Calculated properties

bare Cu(111) vs. methylated amorphous SiO2 standing in for SiOCH, σ(Si-CH3) = 2.8 nm⁻², σ(OH) = 1.4 nm⁻², initial uptake of bis(ethylcyclopentadienyl)ruthenium after the inhibitor pyrrole (100 Pa; a layer with a one-molecule gap in each cell wherever it stays), precursor pressure of 10 Pa by transition-state theory on r²SCAN+rVV10 (no better than guessing on published processes) (remark: this method missed its lab check on sticking probabilities; first steps on ideal surfaces, not a film's selectivity; one patch of a glass that a learned potential made; the limits are for a further step that takes 1 s or no time; the slab may have a lower form; this approach missed its lab check on selectivity; uptake on Cu(111) is rough; uptake on SiOCH may be too high) => lower limit of log10 of the uptake-rate ratio Cu(111)/SiOCH at 150 °C 9.0, upper bound of log_10(r_Cu(111)/r_SiOCH), r = uptake rate, at 150 °C 12.9
the (100) surface of monoclinic (P21/c) HfO2, bare, lowest termination found by r²SCAN+rVV10 (remark: not checked against measurements) => surface energy 2.20 J/m²
methylated amorphous SiO2 (a model of SiOCH), with 2.8 Si-CH3 and 1.4 OH per nm², reaction [C4H11NSi]H* + RuO4 → [C4H11NSi]ORuO2(OH)* at a full inhibitor layer of bis(dimethylamino)dimethylsilane (bound by SiMe2(NMe2)2 + H* → SiC4H12N* + C2H7N; 0.7 per nm²), 1.45 nm² cell by r²SCAN+rVV10 (remark: not checked against measurements; one patch of a glass that a learned potential made; the slab may have a lower form) => E_TS − E(separated reactants) -0.18 eV, ΔE‡ (from the adsorbed state) 0.38 eV, ΔE_rxn (separated reactants → adsorbed products) -1.50 eV
bare Rh(111), etch step CHF3(g) → CHF2 (on 1 Rh) + F (on 1 Rh) (CHF3 breaking its C-F bond), 0.99 nm² cell by r²SCAN+rVV10 (remark: r2SCAN+rVV10's magnetism here may be an artefact) => difference in zero-point energy between the transition state and the adsorbed state (TS minus adsorbed) -0.14 eV, ZPE correction to the transition-state energy (vs. separated reactants) -0.13 eV, ZPE correction to the adsorption energy before reaction 0.01 eV, change in zero-point energy from the separated reactants to the product -0.07 eV
CO-covered Co(0001), 0.85 nm² of surface per periodic cell by r²SCAN+rVV10//rev-vdW-DF2 (remark: not checked against measurements) => average binding energy per adsorbate at 1.2 per nm², with negative meaning bound -1.69 eV
Ru_3 cluster on monolayer MoS2, prior to any reaction with the substrate by PBEsol (remark: the same calculation in r2SCAN+rVV10 missed its lab check) => energy of the heaped or upright form less the flat-lying form 1.05 eV
rutile-structured TiO2 with Ti-site co-substitution of 1 Be and 2 Sb per 8-f.u. supercell, most stable configuration found, fully relaxed cell, P1 symmetry by r²SCAN+rVV10 (remark: not checked against measurements; the rutile cell is partly reconstructed) => Sb effective coordination number 5.9, maximum displacement of antimony atoms from their ideal sites 0.15 Å, average Ti bond length 1.932 Å, length of the shortest bond to any titanium atom 1.790 Å, Ti effective coordination number 5.4, maximum displacement of titanium atoms from their ideal sites 0.28 Å
tetragonal lead titanate (P4mm, #99), chromium at an interstitial site (Cr_i) by DD-RSH-CAM (remark: a lower state may be missing; less sure for a partly filled d or f shell; a less sure level; this method missed its lab check) => (+/0) CTL above the VBM 3.36 eV, (+/0) CTL below the CBM 0.52 eV
Mg_W point defect in suspended monolayer 2H-WS2 by r²SCAN+rVV10 (remark: a lower bound, as the guest's own compounds aren't counted; not checked against measurements) => zero-charge defect formation energy, tungsten-rich growth conditions, bulk hcp Mg as reference phase 3.17 eV, zero-charge defect formation energy, sulfur-rich growth conditions, bulk hcp Mg as reference phase 0.62 eV
amorphous InGaZnO4 of low density (5.53 g/cm³), O atom (neighbours Ga at 1.82 Å (which has 4 O), Zn at 1.96 Å (4 O), In at 2.05 Å (5 O)), defect-free, quenched sample 2, 1 eV broadening, energy scale calibrated to ZnO's measured peak by r²SCAN with half a core hole (remark: not checked against measurements; a learned potential made the glass) => O K-edge σ_abs at peak 1 of 3 1.06 Mb, O K-edge absorption cross section at the 2nd of 3 peaks 1.04 Mb, σ_abs at the 3rd of 3 O K-edge peaks 0.46 Mb
a 5-layer stack of BN in Ab Ca Ab Ca Ac stacking, sites lettered from the bottom, anions in capitals by rev-vdW-DF2 with spin-orbit coupling (remark: not checked against measurements) => valence band edge E_v relative to the upper vacuum level (at fractional position 0.95 along the line from Γ to K) -6.040 eV, share of the VBM partial charge density in layer 1 from the bottom 0.00 %, share of the VBM partial charge density in layer 2 from the bottom 0.00 %, share of the VBM partial charge density in layer 3 from the bottom 0.00 %, share of the VBM partial charge density in layer 4 from the bottom 36 %, share of the VBM partial charge density in layer 5 from the bottom 63 %
the gas-phase reaction InCl2(Me-amd) → InCl(Me-amd) + Cl, Me-amd: N,N'-dimethylacetamidinato by ωB97M-V//PBE0-D3(BJ) (remark: not checked against measurements) => bond dissociation enthalpy (BDE) at 298 K 397.9 kJ/mol, reaction free energy at 298 K and 1 bar 358 kJ/mol, reaction free energy at 500 K and 1 bar 329 kJ/mol, reaction free energy at 700 K and 1 bar 300 kJ/mol
Si–Si bond cleavage by HF in water at the (100)-like SiF2-Si edge site of the H-terminated Si10 cage cluster, associative attack at 1 molar etchant, with 3 more water molecules included explicitly by B3LYP-D4/C-PCM (remark: this method missed its lab check; B3LYP-D4 and ωB97M-V disagree, so the saddle may be misplaced) => Gibbs free energy increase at 25 °C between the two points that define the ωB97M-V barrier 93.8 kJ/mol
amorphous 2:2:1 indium-gallium-zinc oxide, O atom (bonded to 1 In, 2 Ga and 1 Zn at 1.86 to 2.57 Å), melt-quench model no. 8, without defects by HSE06 on r²SCAN geometries (remark: such values missed their lab check; a learned potential made the glass) => nuclear quadrupole coupling constant C_Q of ¹⁷O 4.06 MHz
HfZrO4 (HZO) (Pc, #7), oxygen-site carbon (CO), polar orthorhombic phase, Hf and Zr in alternate (001) planes, charge -1, spin 1/2, on the O site with 2 Hf and 2 Zr at a mean 2.19 Å, about C1 symmetry, nucleus: Zr with 6 O at 2.04 to 2.32 Å and 1 C at 2.19 Å, 2.19 Å from the atom with the most spin by PBEsol on HSE06 geometries (remark: this charge is never the stable one) => quadrupole interaction constant eQV_zz/h for zirconium-91 -20.4 MHz, atomic spin population (Voronoi partitioning) 0.072 electrons
pristine Cu(111), reaction RuO4 → RuO3* + O* at a full inhibitor layer of 1-hexyne (bound by BuCCH → C6H9* + ½ H2; 6.1 per nm²), 1.48 nm² slab cell, gas phase at 10 Pa by transition-state theory on rev-vdW-DF2//r²SCAN+rVV10 (remark: not checked against measurements; each molecule is taken to wait as the bound ion; from a constrained structure, not a true saddle; the inhibitors move aside, over an unknown barrier; the rate leaves out the wait in a deeper state, so may be far too fast; the top may be a constrained point on the way into the layer; with estimated vibrations) => log10 of the reverse rate constant in s⁻¹ at 250 °C -3.7, log10 of the reactive uptake coefficient at 250 °C -9.8